First-principles data

According to rev-vdW-DF2, MoWTe4 (P-6m2) (+2% biaxial strain in the (0001) plane) has a hole mass (harmonic mean over directions) of 1.188 m_e, an energy relative to the unstrained cell of 9.156 meV/atom and a mean in-plane stress, positive in tension of 2.852 GPa.
According to PBE, LuCaBaAsO6 (P42/mmc) (remark: doubtful) has a hole mass (harmonic mean over directions) of 1.297 m_e.
According to PBEsol, GeSi3O8 (P-4) (+0.8% biaxial strain in the (001) plane) (remark: doubtful) has a hole mass (harmonic mean over directions) of 5.001 m_e.
At the mBJ level, CaZnO2 (R3m) (remark: doubtful) shows a hole mass (harmonic mean over directions) of 1.758 m_e.